{"formula": "tetragonal Sr2ZrRuO6", "sg": "I4/m", "xc": "PBEsol", "formation energy [eV atom⁻¹]": -2.67}
{"formula": "rhombohedral ordered Si0.5Ge0.25Sn0.25", "sg": "R3m", "case": "V_Ge^0 defect, 28-site supercell", "xc": "PBE", "average displacement of first-nearest-neighbor atoms away from the defect site [Å]": -0.397, "maximum atomic displacement in the host lattice [Å]": 0.501}
{"formula": "orthorhombic Ga2AlP2Sb", "sg": "Imm2", "case": "Pb_Ga defect (next to 2 P and 2 Sb), biaxial ε∥ = -2.25% on (001) ≡ {001}_tet, doping level 1/10", "xc": "LDA", "remark": "doubtful", "total spin moment per cell [μ_B]": 0.387, "largest local magnetic moment (spin contribution) [μ_B]": 0.066}
{"formula": "monoclinic ordered Ag2Se0.5Te0.5(010) slab", "sg": "Pc", "case": "film 8.7 angstroms in thickness", "xc": "LDA", "remark": "doubtful: it includes the strain energy of another functional's geometry", "γ_surf [J m-2]": 0.50}